r2SCAN predicts that CdEuP2O7 (P-1, No. 2) has a magnetic moment of 0.6 μB/atom.
r2SCAN predicts that Ru5Ta2ScB2 (Cmmm, No. 65) has a unscreened plasma energy of free electrons of 2.56 eV, a least unscreened plasma energy over polarisations of 2.28 eV, a lowest plasmon of 22.56 eV, a sunlight absorbed by an opaque piece of 48 %, a daylight through a 10 nm film of 14 % and a width of hyperbolic range of 0.00 eV.
r2SCAN gives AlMg2Si (P21/m, No. 11) a states at the Fermi level per eV per atom of its element (Al 3p) of 0.32 and a states at the Fermi level per eV per atom of its element (Si 3p) of 0.21.
r²SCAN+U+rVV10 gives MnYCsI6 (P312, No. 149) an electron density of states mass of 1.0 m_e, an effective density of conduction states at 300 K of 2.5e+19 per cm³, a distance to the next conduction band of its spin of 0.42 eV, a distance to the conduction bottom of the other spin of 0.14 eV, a hole mass of 3.9 m_e and a hole density of states mass of 4.6 m_e.
r2SCAN predicts that Y3Cu2Zn7 (R-3m) has a colour CIELAB (L*) of 80, a colour CIELAB (a*) of 3, a colour CIELAB (b*) of 26 and a colour CIELAB (C*) of 26.
r2SCAN predicts that Rh3Cr2 (I4/mmm, No. 139) has a formation energy of -0.1 eV/atom.
r2SCAN predicts that Ag3PtBa6 (P21/c, No. 14) has a states at the Fermi level of 0.66 per eV per atom.
r2SCAN predicts that BaAg2BS4 (I-42m) has a states at the Fermi level per eV per atom of its element (Ag 4d) of 0.39, a states at the Fermi level per eV per atom of its element (Ba 5d) of 0.076, a states at the Fermi level per eV per atom of its element (B 2p) of 0.039 and a states at the Fermi level per eV per atom of its element (S 3p) of 0.66.
r2SCAN gives TiFeCoZn (Pmmm) a plasma frequency of 2.11 eV, a rms Fermi velocity of 2.78 ×10⁵ m/s, a resistivity times mean free path of 33.8 ×10⁻¹⁶ Ω m², a lowest plasma frequency of 1.83 eV, a highest plasma frequency of 2.29 eV and a resistivity times mean free path along best axis of 29.3 ×10⁻¹⁶ Ω m².
r²SCAN+rVV10 predicts that RaSn3Br8 (R-3m) has a distance to the next valence band of 0.09 eV.
r2SCAN gives ScLaSrO4 (I4mm, No. 107) a mean Bader charge (Sr) of 1.58 e, a mean Bader charge (La) of 2.10 e, a mean Bader charge (Sc) of 2.04 e and a mean Bader charge (O) of -1.43 e.
r²SCAN+rVV10 gives SnBa2CsS4Cl (I4/mcm, No. 140) a quadrupole coupling size (Ba) of 8.24 MHz, a highest NQR line (Ba) of 4.41 MHz, a field gradient Vzz (Sn) of -5.81 ×10²¹ V/m², a field gradient's asymmetry (Sn) of 0.00, a field gradient Vzz (S) of 13.3 ×10²¹ V/m² and a field gradient's asymmetry (S) of 0.08.
r2SCAN gives PtCoGe4 (R-3m, No. 166) an interband ε2 (3 eV) of 18 and an interband ε2 (5 eV) of 11.
r2SCAN gives AlGa2MgBa (I-4m2, No. 119) an electrons per atom (filled shells, Al 3p) of 2.4 and a band centre from the Fermi level (filled shells, Al 3p) of -2.94 eV.
r2SCAN gives FeWTa6 (I4/mmm, No. 139) (remark: metallic, and in good metals electrons carry most of the heat) a bulk over shear modulus of 2.64, a longitudinal sound speed of 4.40 km/s, a transverse sound speed of 2.21 km/s, a mean sound speed of 2.48 km/s, a Debye temperature of 287 K and a minimum lattice thermal conductivity of 0.75 W/(m K).
r2SCAN gives SnCdCuO4 (Imma, No. 74) a distance to the next valence band of its spin of 0.00 eV.
r2SCAN predicts that PdIr2Mg3GdLa2 (Amm2, No. 38) has a quadrupole coupling size (Gd) of 216 MHz, a highest NQR line (Gd) of 123 MHz, a field gradient Vzz (Pd) of 2.38 ×10²¹ V/m², a field gradient's asymmetry (Pd) of 0.76, a quadrupole coupling size (Pd) of 37.9 MHz and a highest NQR line (Pd) of 10.4 MHz.
r2SCAN gives NpCeTl2O6 (Fm-3m, No. 225) a distance to the next valence band of its spin of 0.00 eV.
r²SCAN+rVV10 gives C6H12N2O5 (C2/c) a mean Bader charge (C) of 1.04 e, a mean Bader charge (H) of 0.20 e, a mean Bader charge (O) of -1.20 e and a mean Bader charge (N) of -1.33 e.
r2SCAN gives Hf2WMn3 (R-3m) a sizes of spin moments (with spin-orbit coupling, Hf) of 0.46 μB, a sizes of spin moments (with spin-orbit coupling, W) of 0.49 μB, a sizes of spin moments (with spin-orbit coupling, Mn) of 2.06 μB and a net spin moment (with spin-orbit coupling) of 3.80 μB per formula unit.
r2SCAN gives Pt3Hf3Mg2 (P63/mcm, No. 193) a permittivity at 633 nm (ε1) of -3.9 and a permittivity at 633 nm (ε2) of 23.
r2SCAN gives Ir3Sr (R-3m, No. 166) a formation energy of -0.2 eV/atom.
r2SCAN gives RhVNb2 (Ama2, No. 40) a plasma frequency of 3.65 eV, a rms Fermi velocity of 3.83 ×10⁵ m/s, a resistivity times mean free path of 14.9 ×10⁻¹⁶ Ω m², a lowest plasma frequency of 3.56 eV, a highest plasma frequency of 3.80 eV and a resistivity times mean free path along best axis of 14.0 ×10⁻¹⁶ Ω m².
r²SCAN+rVV10 shifted to the HSE06 gap gives SnMgCu2Te4 (I-4, No. 82) a calculated onset above band gap of 0.10 eV, an onset of direct absorption at 10 per μm of 1.43 eV, a direct absorption at 589 nm of 24 per μm and an efficiency of an ideal solar cell 0.5 μm thick by direct absorption of 21.2 %.
r²SCAN+rVV10 predicts that AsP3 (Cm) has a bulk modulus of 32 GPa.
r²SCAN+rVV10 gives C18H34N4NiO14 (P-1, No. 2) a nearest neighbours (Ni–O) of 2.02 Å.
r2SCAN predicts that Al5Ir4Nb (P4/mmm, No. 123) has an electrons per atom (filled shells, Nb 4d) of 4.4, a band centre from the Fermi level (filled shells, Nb 4d) of -2.35 eV, an electrons per atom (filled shells, Ir 5d) of 8.2, a band centre from the Fermi level (filled shells, Ir 5d) of -4.10 eV, an electrons per atom (filled shells, Al 3p) of 2.1 and a band centre from the Fermi level (filled shells, Al 3p) of -5.20 eV.
r²SCAN shifted to the HSE06 gap + SOC predicts that BaSrCdBiAs (Cmc21) has a calculated onset above band gap of 0.22 eV, an onset of direct absorption at 10 per μm of 1.78 eV, a direct absorption at 589 nm of 18 per μm and an efficiency of an ideal solar cell 0.5 μm thick by direct absorption of 8.1 %.
r2SCAN predicts that Mn6ScSi6 (P6/mmm, No. 191) has a shear modulus of 127 GPa, a Young's modulus of 303 GPa, a Poisson ratio of 0.19, a density of 5.35 g/cm³, a hydrostatic bulk modulus of 163 GPa and a universal anisotropy index of 0.08.
r²SCAN+rVV10 predicts that Ra3Sc2S6 (I4/mmm) has an electrons per atom (filled shells, Sc 3d) of 1.7, an electrons per atom (filled shells, S 3p) of 5.1 and a band centre from the valence band top (filled shells, S 3p) of -2.03 eV.
r²SCAN+U predicts that MnMgLa2O6 (R-3, No. 148) has a largest spin moment within a sphere of 2.57 μB.
r2SCAN gives Sn-119 Mossbauer data on SnSc2FeO6 (P1, No. 1) an isomer shift against CaSnO3 or SnO2 (Sn) of 0.23 mm/s, a quadrupole splitting (Sn) of -0.30 mm/s, a field gradient Vzz (Sn) of 3.46 ×10²¹ V/m² and a field gradient's asymmetry (Sn) of 0.44.